Calculated properties

Ni₂₀Ti₃P₆ in Fm-3m by r²SCAN → K0 214 GPa
BeAg₂SiTe₄ in I-42m by HSE → calculated bandgap energy 0.88 eV
Mg₃TeO₆ (magnesium orthotellurate) in R-3, spin-unpolarized by r²SCAN → mean atomic volume 11.0 A^3/atom
TaAu₂CuTe₄ in P-42m, temperature: 600, bands: hse06, carriers: electrons, doping: 19 by AMSET without the carriers' screening of phonons (r²SCAN's bands fitted to HSE06's, with spin-orbit coupling) → AMSET thermopower at n = 10¹⁹ cm⁻³ and T = 600 K -493 uV/K, peak n-type thermoelectric power factor S²σ at 600 K from AMSET 22.5 μW/(cm K²), peak n-type thermoelectric power factor S²σ at 600 K along the most favorable axis, from AMSET 37.1 μW/(cm K²), thermoelectric power factor (PF) anisotropy ratio, best/worst axis, with electron doping optimised for the best axis (AMSET, T = 600 K) 2.5, peak dimensionless figure of merit for electron carriers at 600 K with an assumed phonon thermal conductivity κph 0.96